NbSe₂Te₂Y in No. 187 was studied in DFT (r2SCAN), where its density of states N(E) averaged over approximately EF ± 0.2 eV equals 0.890 states/eV per atom.